Relaxed structures from a DFT study of the reaction PCl3(g) → PCl2* + Cl* (dissociative adsorption; the two halves go to facing atoms of two dimer rows) at whichever two nearby dimer atoms give the lowest path (bare Ge and bare Ge) on clean Ge(001)-2×1

They can include metastable forms and reference structures, such as a clean host or a free molecule. Learned potentials proposed many of the starting structures, and made any amorphous part.

A slab (Cl3Ge112H32P), relaxed in r2SCAN+rVV10 with the first 64 atoms held:
148
Lattice="16.001 0 0 0 16.001 0 0 0 27.5" pbc="T T F"
H 2 0.829 6
H 6 0.829 6
H 10.001 0.829 6
H 14.001 0.829 6
H 2 3.171 6
H 6 3.171 6
H 10.001 3.171 6
H 14.001 3.171 6
H 2 4.829 6
H 6 4.829 6
H 10.001 4.829 6
H 14.001 4.829 6
H 2 7.171 6
H 6 7.171 6
H 10.001 7.171 6
H 14.001 7.171 6
H 2 8.83 6
H 6 8.83 6
H 10.001 8.83 6
H 14.001 8.83 6
H 2 11.172 6
H 6 11.172 6
H 10.001 11.172 6
H 14.001 11.172 6
H 2 12.83 6
H 6 12.83 6
H 10.001 12.83 6
H 14.001 12.83 6
H 2 15.172 6
H 6 15.172 6
H 10.001 15.172 6
H 14.001 15.172 6
Ge 2 2 7
Ge 6 2 7
Ge 10.001 2 7
Ge 14.001 2 7
Ge 2 6 7
Ge 6 6 7
Ge 10.001 6 7
Ge 14.001 6 7
Ge 2 10.001 7
Ge 6 10.001 7
Ge 10.001 10.001 7
Ge 14.001 10.001 7
Ge 2 14.001 7
Ge 6 14.001 7
Ge 10.001 14.001 7
Ge 14.001 14.001 7
Ge 0 2 8.414
Ge 4 2 8.414
Ge 8.001 2 8.414
Ge 12.001 2 8.414
Ge 0 6 8.414
Ge 4 6 8.414
Ge 8.001 6 8.414
Ge 12.001 6 8.414
Ge 0 10.001 8.414
Ge 4 10.001 8.414
Ge 8.001 10.001 8.414
Ge 12.001 10.001 8.414
Ge 0 14.001 8.414
Ge 4 14.001 8.414
Ge 8.001 14.001 8.414
Ge 12.001 14.001 8.414
Ge 4.062 0 9.821
Ge 7.988 0 9.822
Ge 12.068 0 9.818
Ge 15.988 0 9.824
Ge 4.016 4.002 9.828
Ge 7.94 4.001 9.826
Ge 12.014 3.997 9.818
Ge 15.938 4 9.822
Ge 4.064 8 9.828
Ge 7.987 8.001 9.827
Ge 12.054 8 9.826
Ge 15.985 8.001 9.826
Ge 4.016 11.998 9.828
Ge 7.939 12 9.826
Ge 12.013 12.003 9.818
Ge 15.938 12.002 9.822
Ge 2.033 0.002 11.143
Ge 10.037 0.001 11.134
Ge 1.967 4.002 11.144
Ge 9.976 4 11.141
Ge 2.031 8.002 11.147
Ge 1.967 12 11.144
Ge 9.975 12 11.142
Ge 10.026 8 11.158
Ge 6.028 0 11.323
Ge 14.031 0 11.328
Ge 5.973 4.008 11.337
Ge 13.967 3.995 11.32
Ge 6.032 8 11.338
Ge 14.024 8 11.325
Ge 5.973 11.993 11.338
Ge 13.966 12.006 11.319
Ge 1.999 2.002 12.534
Ge 10.01 1.996 12.523
Ge 1.993 6.002 12.538
Ge 9.99 5.987 12.533
Ge 1.992 10.002 12.539
Ge 9.986 10.012 12.534
Ge 1.998 14.001 12.531
Ge 10.007 14.006 12.52
Ge 5.996 1.999 12.783
Ge 13.996 1.999 12.786
Ge 6.005 6.008 12.813
Ge 13.98 5.991 12.776
Ge 6.002 9.993 12.813
Ge 13.978 10.01 12.773
Ge 5.995 14.003 12.785
Ge 13.995 14.002 12.787
Ge 3.913 1.872 14.128
Ge 11.913 1.868 14.129
Ge 0.082 2.127 14.124
Ge 8.089 2.122 14.104
Ge 0.06 5.853 14.113
Ge 8.115 5.856 14.126
Ge 3.905 6.129 14.138
Ge 11.903 6.129 14.122
Ge 3.904 9.873 14.139
Ge 11.901 9.872 14.12
Ge 0.057 10.145 14.113
Ge 8.112 10.141 14.128
Ge 0.082 13.871 14.122
Ge 8.089 13.882 14.103
Ge 3.91 14.131 14.127
Ge 11.909 14.134 14.126
Ge 8.989 0.001 14.905
Ge 3.008 3.998 14.918
Ge 11.007 3.996 14.905
Ge 0.91 8 14.883
Ge 3.005 12.004 14.918
Ge 11.005 12.005 14.902
Ge 0.983 15.999 14.911
Ge 8.963 7.998 15.068
Ge 3.373 0 15.74
Ge 11.377 -0.001 15.741
Ge 0.613 3.997 15.739
Ge 8.621 3.967 15.727
Ge 3.28 8 15.712
Ge 0.608 12.002 15.739
Ge 8.619 12.033 15.724
Ge 11.44 8.001 15.76
P 8.111 7.997 17.298
Cl 6.083 7.987 17.369
Cl 8.663 6.415 18.433
Cl 8.642 9.592 18.424

A slab (Cl3Ge112H32P), relaxed in r2SCAN+rVV10 with the first 64 atoms held:
148
Lattice="16.001 0 0 0 16.001 0 0 0 27.5" pbc="T T F"
H 2 0.829 6
H 6 0.829 6
H 10.001 0.829 6
H 14.001 0.829 6
H 2 3.171 6
H 6 3.171 6
H 10.001 3.171 6
H 14.001 3.171 6
H 2 4.829 6
H 6 4.829 6
H 10.001 4.829 6
H 14.001 4.829 6
H 2 7.171 6
H 6 7.171 6
H 10.001 7.171 6
H 14.001 7.171 6
H 2 8.83 6
H 6 8.83 6
H 10.001 8.83 6
H 14.001 8.83 6
H 2 11.172 6
H 6 11.172 6
H 10.001 11.172 6
H 14.001 11.172 6
H 2 12.83 6
H 6 12.83 6
H 10.001 12.83 6
H 14.001 12.83 6
H 2 15.172 6
H 6 15.172 6
H 10.001 15.172 6
H 14.001 15.172 6
Ge 2 2 7
Ge 6 2 7
Ge 10.001 2 7
Ge 14.001 2 7
Ge 2 6 7
Ge 6 6 7
Ge 10.001 6 7
Ge 14.001 6 7
Ge 2 10.001 7
Ge 6 10.001 7
Ge 10.001 10.001 7
Ge 14.001 10.001 7
Ge 2 14.001 7
Ge 6 14.001 7
Ge 10.001 14.001 7
Ge 14.001 14.001 7
Ge 0 2 8.414
Ge 4 2 8.414
Ge 8.001 2 8.414
Ge 12.001 2 8.414
Ge 0 6 8.414
Ge 4 6 8.414
Ge 8.001 6 8.414
Ge 12.001 6 8.414
Ge 0 10.001 8.414
Ge 4 10.001 8.414
Ge 8.001 10.001 8.414
Ge 12.001 10.001 8.414
Ge 0 14.001 8.414
Ge 4 14.001 8.414
Ge 8.001 14.001 8.414
Ge 12.001 14.001 8.414
Ge 4.064 0 9.825
Ge 7.989 0 9.825
Ge 12.065 0 9.824
Ge 15.99 0.001 9.826
Ge 4.012 4 9.825
Ge 7.938 4 9.824
Ge 12.011 3.999 9.824
Ge 15.935 4 9.823
Ge 4.062 8 9.823
Ge 7.988 8.001 9.824
Ge 12.062 8 9.823
Ge 15.984 8.002 9.823
Ge 4.013 12.001 9.825
Ge 7.939 12.001 9.824
Ge 12.016 12.002 9.822
Ge 15.938 12.001 9.825
Ge 2.035 0.005 11.149
Ge 1.965 4.002 11.143
Ge 9.969 3.998 11.147
Ge 2.028 8.007 11.141
Ge 10.033 7.996 11.144
Ge 1.968 12.001 11.147
Ge 9.974 12.001 11.141
Ge 10.034 15.999 11.145
Ge 6.032 -0.001 11.33
Ge 14.032 -0.001 11.331
Ge 5.97 3.999 11.328
Ge 13.967 4 11.33
Ge 6.03 8 11.327
Ge 14.029 8 11.33
Ge 5.971 12.001 11.329
Ge 13.97 12.001 11.33
Ge 2.003 2.007 12.54
Ge 10.002 1.997 12.536
Ge 1.992 6.007 12.524
Ge 9.993 5.997 12.535
Ge 2.003 10.001 12.539
Ge 10.005 10.001 12.524
Ge 2.002 14.002 12.535
Ge 10.002 13.998 12.532
Ge 6.003 2 12.79
Ge 14.002 2 12.791
Ge 6.003 6 12.788
Ge 13.991 6 12.791
Ge 6.005 9.999 12.786
Ge 13.993 10 12.791
Ge 6.004 14 12.792
Ge 14 14 12.793
Ge 3.919 1.874 14.133
Ge 11.916 1.871 14.129
Ge 0.088 2.127 14.132
Ge 8.088 2.129 14.131
Ge 0.08 5.859 14.122
Ge 8.087 5.869 14.126
Ge 3.906 6.121 14.102
Ge 11.904 6.136 14.132
Ge 3.922 9.883 14.13
Ge 11.906 9.867 14.132
Ge 0.081 10.133 14.125
Ge 8.1 10.129 14.104
Ge 0.088 13.869 14.13
Ge 8.091 13.868 14.128
Ge 3.916 14.132 14.129
Ge 11.912 14.129 14.13
Ge 8.989 0 14.914
Ge 3.017 4.002 14.922
Ge 11.013 4.001 14.908
Ge 0.955 7.994 14.907
Ge 8.969 7.998 14.934
Ge 3.016 12.006 14.92
Ge 11.008 11.999 14.913
Ge 0.99 15.998 14.916
Ge 3.381 0.001 15.742
Ge 11.379 0.001 15.742
Ge 0.622 3.999 15.747
Ge 8.625 4.003 15.741
Ge 3.353 7.99 15.69
Ge 0.623 11.998 15.744
Ge 8.617 11.989 15.737
Ge 11.375 8.002 15.761
Cl 6.675 8.554 17.121
Cl 5.599 5.562 17.429
P 5.373 7.423 18.297
Cl 6.573 7.16 19.967

A slab (Cl3Ge112H34P), relaxed in r2SCAN+rVV10 with the first 64 atoms held:
150
Lattice="16.001 0 0 0 16.001 0 0 0 27.5" pbc="T T F"
H 2 0.829 6
H 6 0.829 6
H 10.001 0.829 6
H 14.001 0.829 6
H 2 3.171 6
H 6 3.171 6
H 10.001 3.171 6
H 14.001 3.171 6
H 2 4.829 6
H 6 4.829 6
H 10.001 4.829 6
H 14.001 4.829 6
H 2 7.171 6
H 6 7.171 6
H 10.001 7.171 6
H 14.001 7.171 6
H 2 8.83 6
H 6 8.83 6
H 10.001 8.83 6
H 14.001 8.83 6
H 2 11.172 6
H 6 11.172 6
H 10.001 11.172 6
H 14.001 11.172 6
H 2 12.83 6
H 6 12.83 6
H 10.001 12.83 6
H 14.001 12.83 6
H 2 15.172 6
H 6 15.172 6
H 10.001 15.172 6
H 14.001 15.172 6
Ge 2 2 7
Ge 6 2 7
Ge 10.001 2 7
Ge 14.001 2 7
Ge 2 6 7
Ge 6 6 7
Ge 10.001 6 7
Ge 14.001 6 7
Ge 2 10.001 7
Ge 6 10.001 7
Ge 10.001 10.001 7
Ge 14.001 10.001 7
Ge 2 14.001 7
Ge 6 14.001 7
Ge 10.001 14.001 7
Ge 14.001 14.001 7
Ge 0 2 8.414
Ge 4 2 8.414
Ge 8.001 2 8.414
Ge 12.001 2 8.414
Ge 0 6 8.414
Ge 4 6 8.414
Ge 8.001 6 8.414
Ge 12.001 6 8.414
Ge 0 10.001 8.414
Ge 4 10.001 8.414
Ge 8.001 10.001 8.414
Ge 12.001 10.001 8.414
Ge 0 14.001 8.414
Ge 4 14.001 8.414
Ge 8.001 14.001 8.414
Ge 12.001 14.001 8.414
Ge 4.061 0 9.828
Ge 7.987 0 9.831
Ge 12.061 0 9.825
Ge 15.991 0 9.833
Ge 4.017 3.997 9.819
Ge 7.947 3.998 9.822
Ge 12.018 3.997 9.821
Ge 15.945 3.997 9.821
Ge 4.048 8 9.825
Ge 7.982 8.001 9.822
Ge 12.052 8 9.825
Ge 15.979 8.001 9.823
Ge 4.018 12.004 9.819
Ge 7.947 12.003 9.822
Ge 12.019 12.003 9.82
Ge 15.945 12.004 9.821
Ge 1.978 4 11.139
Ge 9.979 3.999 11.143
Ge 2.017 8.001 11.149
Ge 10.021 8.001 11.148
Ge 1.978 12.001 11.139
Ge 9.98 11.999 11.142
Ge 2.037 0.001 11.163
Ge 10.034 -0.001 11.155
Ge 6.025 0 11.337
Ge 14.025 0 11.333
Ge 5.975 3.993 11.319
Ge 13.976 3.997 11.323
Ge 6.018 8.001 11.322
Ge 14.018 8.001 11.329
Ge 5.975 12.009 11.319
Ge 13.976 12.005 11.323
Ge 1.991 2.011 12.547
Ge 9.992 2.004 12.543
Ge 1.954 5.99 12.513
Ge 9.965 5.992 12.518
Ge 1.953 10.012 12.514
Ge 9.965 10.008 12.52
Ge 1.992 13.991 12.545
Ge 9.993 13.994 12.539
Ge 5.994 2.004 12.797
Ge 13.995 2.002 12.792
Ge 6.028 5.991 12.772
Ge 14.03 5.991 12.783
Ge 6.028 10.011 12.772
Ge 14.029 10.011 12.783
Ge 5.995 13.998 12.798
Ge 13.995 13.999 12.793
Ge 3.908 1.868 14.145
Ge 11.909 1.862 14.139
Ge 0.073 2.135 14.139
Ge 8.077 2.134 14.141
Ge 0.113 5.898 14.127
Ge 8.108 5.874 14.119
Ge 3.909 6.009 14.051
Ge 11.911 6.02 14.068
Ge 3.909 9.995 14.052
Ge 11.911 9.983 14.069
Ge 0.112 10.102 14.127
Ge 8.106 10.129 14.12
Ge 0.074 13.864 14.138
Ge 8.081 13.867 14.138
Ge 3.907 14.134 14.144
Ge 11.908 14.142 14.136
Ge 0.975 -0.001 14.908
Ge 8.978 0.002 14.919
Ge 10.95 3.954 14.946
Ge 10.95 12.048 14.948
Ge 2.952 3.959 14.963
Ge 2.953 12.044 14.966
Ge 8.681 8.001 15.225
Ge 0.644 8 15.281
Ge 3.149 8.002 15.27
Ge 11.185 8.002 15.324
Ge 3.362 0 15.745
Ge 11.369 0.001 15.75
Ge 0.559 4.016 15.759
Ge 8.567 4.011 15.764
Ge 0.558 11.984 15.76
Ge 8.566 11.992 15.765
H 0.212 8 16.756
H 11.714 8.002 16.765
Cl 7.987 7.999 17.308
P 4.035 8.001 17.463
Cl 2.92 6.375 18.126
Cl 2.914 9.621 18.13

A slab (Cl3Ge112H32P), relaxed in r2SCAN+rVV10 with the first 64 atoms held:
148
Lattice="16.001 0 0 0 16.001 0 0 0 27.5" pbc="T T F"
H 2 0.829 6
H 6 0.829 6
H 10.001 0.829 6
H 14.001 0.829 6
H 2 3.171 6
H 6 3.171 6
H 10.001 3.171 6
H 14.001 3.171 6
H 2 4.829 6
H 6 4.829 6
H 10.001 4.829 6
H 14.001 4.829 6
H 2 7.171 6
H 6 7.171 6
H 10.001 7.171 6
H 14.001 7.171 6
H 2 8.83 6
H 6 8.83 6
H 10.001 8.83 6
H 14.001 8.83 6
H 2 11.172 6
H 6 11.172 6
H 10.001 11.172 6
H 14.001 11.172 6
H 2 12.83 6
H 6 12.83 6
H 10.001 12.83 6
H 14.001 12.83 6
H 2 15.172 6
H 6 15.172 6
H 10.001 15.172 6
H 14.001 15.172 6
Ge 2 2 7
Ge 6 2 7
Ge 10.001 2 7
Ge 14.001 2 7
Ge 2 6 7
Ge 6 6 7
Ge 10.001 6 7
Ge 14.001 6 7
Ge 2 10.001 7
Ge 6 10.001 7
Ge 10.001 10.001 7
Ge 14.001 10.001 7
Ge 2 14.001 7
Ge 6 14.001 7
Ge 10.001 14.001 7
Ge 14.001 14.001 7
Ge 0 2 8.414
Ge 4 2 8.414
Ge 8.001 2 8.414
Ge 12.001 2 8.414
Ge 0 6 8.414
Ge 4 6 8.414
Ge 8.001 6 8.414
Ge 12.001 6 8.414
Ge 0 10.001 8.414
Ge 4 10.001 8.414
Ge 8.001 10.001 8.414
Ge 12.001 10.001 8.414
Ge 0 14.001 8.414
Ge 4 14.001 8.414
Ge 8.001 14.001 8.414
Ge 12.001 14.001 8.414
Ge 4.062 0 9.826
Ge 7.986 0 9.83
Ge 12.062 0 9.823
Ge 15.991 0 9.83
Ge 4.015 3.997 9.819
Ge 7.947 3.999 9.822
Ge 12.017 3.997 9.821
Ge 15.947 3.998 9.823
Ge 4.047 8 9.826
Ge 7.98 8.001 9.823
Ge 12.053 8 9.826
Ge 15.981 8.001 9.825
Ge 4.015 12.004 9.819
Ge 7.947 12.003 9.821
Ge 12.017 12.003 9.821
Ge 15.947 12.003 9.823
Ge 1.976 4 11.147
Ge 9.98 4 11.147
Ge 10.02 7.999 11.148
Ge 1.976 12.002 11.147
Ge 9.981 11.997 11.146
Ge 2.036 0.001 11.157
Ge 10.034 -0.001 11.151
Ge 2.016 8.001 11.156
Ge 6.025 0 11.337
Ge 14.027 0.001 11.329
Ge 5.973 3.99 11.315
Ge 13.975 3.993 11.32
Ge 6.017 8.001 11.325
Ge 14.02 8.001 11.33
Ge 5.974 12.012 11.315
Ge 13.975 12.009 11.32
Ge 1.993 2.007 12.545
Ge 9.994 2.001 12.542
Ge 1.962 5.998 12.529
Ge 9.953 6 12.527
Ge 1.963 10.005 12.53
Ge 9.953 9.998 12.528
Ge 1.993 13.996 12.542
Ge 9.993 13.996 12.537
Ge 5.993 2.003 12.796
Ge 13.996 2 12.789
Ge 6.023 5.985 12.768
Ge 14.029 5.99 12.781
Ge 6.023 10.017 12.767
Ge 14.027 10.012 12.779
Ge 5.993 13.999 12.797
Ge 13.996 14.002 12.79
Ge 3.907 1.864 14.144
Ge 11.911 1.862 14.135
Ge 0.074 2.131 14.134
Ge 8.078 2.135 14.137
Ge 0.101 5.895 14.133
Ge 8.093 5.868 14.122
Ge 3.92 6.006 14.066
Ge 11.92 6.033 14.074
Ge 3.921 9.995 14.067
Ge 11.918 9.973 14.073
Ge 0.099 10.105 14.132
Ge 8.092 10.135 14.122
Ge 0.075 13.871 14.133
Ge 8.081 13.869 14.134
Ge 3.906 14.137 14.142
Ge 11.909 14.144 14.133
Ge 0.976 0 14.911
Ge 8.979 0.002 14.914
Ge 10.96 3.959 14.934
Ge 10.958 12.048 14.932
Ge 2.951 3.956 14.957
Ge 2.951 12.045 14.959
Ge 8.654 8.001 15.218
Ge 0.621 8.001 15.31
Ge 3.139 8.001 15.268
Ge 11.185 8.003 15.359
Ge 3.363 0 15.75
Ge 11.369 0.002 15.746
Ge 0.56 4.008 15.752
Ge 8.575 4.008 15.761
Ge 0.559 11.993 15.752
Ge 8.574 11.996 15.761
Cl 7.909 8 17.284
P 3.977 8.002 17.48
Cl 2.833 6.382 18.111
Cl 2.837 9.626 18.109

A slab (Cl3Ge112H32P), relaxed in r2SCAN+rVV10 with the first 64 atoms held:
148
Lattice="16.001 0 0 0 16.001 0 0 0 27.5" pbc="T T F"
H 2 0.829 6
H 6 0.829 6
H 10.001 0.829 6
H 14.001 0.829 6
H 2 3.171 6
H 6 3.171 6
H 10.001 3.171 6
H 14.001 3.171 6
H 2 4.829 6
H 6 4.829 6
H 10.001 4.829 6
H 14.001 4.829 6
H 2 7.171 6
H 6 7.171 6
H 10.001 7.171 6
H 14.001 7.171 6
H 2 8.83 6
H 6 8.83 6
H 10.001 8.83 6
H 14.001 8.83 6
H 2 11.172 6
H 6 11.172 6
H 10.001 11.172 6
H 14.001 11.172 6
H 2 12.83 6
H 6 12.83 6
H 10.001 12.83 6
H 14.001 12.83 6
H 2 15.172 6
H 6 15.172 6
H 10.001 15.172 6
H 14.001 15.172 6
Ge 2 2 7
Ge 6 2 7
Ge 10.001 2 7
Ge 14.001 2 7
Ge 2 6 7
Ge 6 6 7
Ge 10.001 6 7
Ge 14.001 6 7
Ge 2 10.001 7
Ge 6 10.001 7
Ge 10.001 10.001 7
Ge 14.001 10.001 7
Ge 2 14.001 7
Ge 6 14.001 7
Ge 10.001 14.001 7
Ge 14.001 14.001 7
Ge 0 2 8.414
Ge 4 2 8.414
Ge 8.001 2 8.414
Ge 12.001 2 8.414
Ge 0 6 8.414
Ge 4 6 8.414
Ge 8.001 6 8.414
Ge 12.001 6 8.414
Ge 0 10.001 8.414
Ge 4 10.001 8.414
Ge 8.001 10.001 8.414
Ge 12.001 10.001 8.414
Ge 0 14.001 8.414
Ge 4 14.001 8.414
Ge 8.001 14.001 8.414
Ge 12.001 14.001 8.414
Ge 4.061 0 9.821
Ge 7.988 0 9.822
Ge 12.067 0 9.819
Ge 15.988 0 9.824
Ge 4.016 4.002 9.828
Ge 7.941 4.001 9.827
Ge 12.014 3.997 9.819
Ge 15.939 4 9.822
Ge 4.064 8 9.828
Ge 7.987 8.001 9.827
Ge 12.054 8 9.827
Ge 15.985 8.001 9.826
Ge 4.016 11.999 9.827
Ge 7.941 12 9.827
Ge 12.015 12.003 9.818
Ge 15.94 12.002 9.822
Ge 2.032 0 11.145
Ge 10.036 0 11.135
Ge 1.968 4.001 11.145
Ge 9.977 3.998 11.144
Ge 2.03 8.001 11.147
Ge 1.969 11.999 11.146
Ge 9.977 12 11.143
Ge 10.025 8 11.158
Ge 6.028 0 11.322
Ge 14.031 0 11.328
Ge 5.974 4.009 11.338
Ge 13.968 3.995 11.32
Ge 6.032 8.001 11.338
Ge 14.024 8.001 11.325
Ge 5.974 11.994 11.338
Ge 13.968 12.006 11.32
Ge 1.999 2.001 12.534
Ge 10.009 1.993 12.525
Ge 1.994 6.001 12.537
Ge 9.991 5.987 12.533
Ge 1.995 10 12.54
Ge 9.989 10.013 12.535
Ge 2.001 14 12.533
Ge 10.01 14.005 12.521
Ge 5.996 1.999 12.783
Ge 13.997 1.999 12.787
Ge 6.005 6.009 12.813
Ge 13.982 5.992 12.776
Ge 6.004 9.995 12.811
Ge 13.981 10.01 12.774
Ge 5.997 14.004 12.785
Ge 13.997 14.002 12.788
Ge 3.912 1.872 14.128
Ge 11.912 1.871 14.129
Ge 0.083 2.124 14.124
Ge 8.088 2.121 14.106
Ge 0.062 5.853 14.114
Ge 8.117 5.859 14.125
Ge 3.905 6.129 14.138
Ge 11.903 6.131 14.121
Ge 3.907 9.876 14.14
Ge 11.904 9.876 14.12
Ge 0.061 10.143 14.114
Ge 8.114 10.146 14.127
Ge 0.085 13.871 14.124
Ge 8.093 13.883 14.103
Ge 3.912 14.131 14.129
Ge 11.911 14.136 14.127
Ge 8.992 0.003 14.907
Ge 3.007 3.998 14.918
Ge 11.007 3.999 14.904
Ge 0.915 7.998 14.885
Ge 3.008 12.006 14.92
Ge 11.009 12.007 14.904
Ge 0.985 15.998 14.913
Ge 8.962 8.003 15.067
Ge 3.375 0.002 15.74
Ge 11.381 0.002 15.742
Ge 0.614 3.996 15.738
Ge 8.621 3.97 15.724
Ge 3.287 8.002 15.713
Ge 0.613 12.001 15.738
Ge 8.622 12.035 15.725
Ge 11.44 8.005 15.758
P 8.121 7.986 17.302
Cl 6.095 7.935 17.39
Cl 8.719 6.415 18.429
Cl 8.626 9.593 18.423

A slab (Cl3Ge112H32P), relaxed in r2SCAN+rVV10 with the first 64 atoms held:
148
Lattice="16.001 0 0 0 16.001 0 0 0 27.5" pbc="T T F"
H 2 0.829 6
H 6 0.829 6
H 10.001 0.829 6
H 14.001 0.829 6
H 2 3.171 6
H 6 3.171 6
H 10.001 3.171 6
H 14.001 3.171 6
H 2 4.829 6
H 6 4.829 6
H 10.001 4.829 6
H 14.001 4.829 6
H 2 7.171 6
H 6 7.171 6
H 10.001 7.171 6
H 14.001 7.171 6
H 2 8.83 6
H 6 8.83 6
H 10.001 8.83 6
H 14.001 8.83 6
H 2 11.172 6
H 6 11.172 6
H 10.001 11.172 6
H 14.001 11.172 6
H 2 12.83 6
H 6 12.83 6
H 10.001 12.83 6
H 14.001 12.83 6
H 2 15.172 6
H 6 15.172 6
H 10.001 15.172 6
H 14.001 15.172 6
Ge 2 2 7
Ge 6 2 7
Ge 10.001 2 7
Ge 14.001 2 7
Ge 2 6 7
Ge 6 6 7
Ge 10.001 6 7
Ge 14.001 6 7
Ge 2 10.001 7
Ge 6 10.001 7
Ge 10.001 10.001 7
Ge 14.001 10.001 7
Ge 2 14.001 7
Ge 6 14.001 7
Ge 10.001 14.001 7
Ge 14.001 14.001 7
Ge 0 2 8.414
Ge 4 2 8.414
Ge 8.001 2 8.414
Ge 12.001 2 8.414
Ge 0 6 8.414
Ge 4 6 8.414
Ge 8.001 6 8.414
Ge 12.001 6 8.414
Ge 0 10.001 8.414
Ge 4 10.001 8.414
Ge 8.001 10.001 8.414
Ge 12.001 10.001 8.414
Ge 0 14.001 8.414
Ge 4 14.001 8.414
Ge 8.001 14.001 8.414
Ge 12.001 14.001 8.414
Ge 4.062 0 9.821
Ge 7.989 0 9.822
Ge 12.068 0 9.818
Ge 15.988 0 9.824
Ge 4.016 4.002 9.828
Ge 7.94 4.001 9.826
Ge 12.014 3.997 9.818
Ge 15.938 4 9.822
Ge 4.065 8 9.828
Ge 7.988 8.001 9.827
Ge 12.054 8.001 9.826
Ge 15.985 8.001 9.826
Ge 4.016 11.998 9.828
Ge 7.94 12 9.826
Ge 12.014 12.003 9.818
Ge 15.938 12.001 9.822
Ge 2.033 0.001 11.143
Ge 10.037 0.001 11.135
Ge 1.967 4.002 11.144
Ge 9.976 4 11.142
Ge 2.031 8.002 11.146
Ge 1.967 12 11.144
Ge 9.976 12 11.142
Ge 10.026 8.001 11.158
Ge 6.028 0 11.323
Ge 14.031 0 11.328
Ge 5.973 4.008 11.338
Ge 13.967 3.995 11.32
Ge 6.032 8 11.338
Ge 14.024 8 11.325
Ge 5.973 11.993 11.338
Ge 13.967 12.006 11.32
Ge 1.998 2.001 12.534
Ge 10.008 1.995 12.523
Ge 1.993 6.001 12.537
Ge 9.989 5.988 12.532
Ge 1.993 10.001 12.54
Ge 9.987 10.013 12.536
Ge 1.999 14.001 12.531
Ge 10.009 14.006 12.521
Ge 5.995 1.998 12.783
Ge 13.995 1.999 12.786
Ge 6.004 6.008 12.813
Ge 13.98 5.992 12.776
Ge 6.004 9.993 12.812
Ge 13.98 10.009 12.774
Ge 5.996 14.003 12.784
Ge 13.996 14.002 12.787
Ge 3.913 1.87 14.128
Ge 11.912 1.868 14.129
Ge 0.081 2.126 14.124
Ge 8.087 2.119 14.104
Ge 0.06 5.854 14.112
Ge 8.115 5.857 14.124
Ge 3.904 6.128 14.137
Ge 11.901 6.129 14.121
Ge 3.906 9.872 14.14
Ge 11.903 9.872 14.121
Ge 0.059 10.144 14.114
Ge 8.111 10.144 14.129
Ge 0.083 13.871 14.123
Ge 8.089 13.88 14.103
Ge 3.911 14.13 14.126
Ge 11.911 14.135 14.126
Ge 0.982 -0.002 14.912
Ge 8.989 0 14.906
Ge 3.007 3.997 14.916
Ge 11.006 3.996 14.905
Ge 0.913 7.999 14.884
Ge 3.007 12.003 14.917
Ge 11.008 12.005 14.904
Ge 8.96 8 15.068
Ge 3.373 -0.001 15.74
Ge 11.378 0 15.742
Ge 0.613 3.997 15.738
Ge 8.619 3.968 15.724
Ge 3.285 7.999 15.714
Ge 0.612 12.002 15.738
Ge 8.622 12.034 15.727
Ge 11.438 8.001 15.758
P 8.121 7.979 17.302
Cl 6.095 7.909 17.392
Cl 8.731 6.414 18.432
Cl 8.612 9.591 18.422
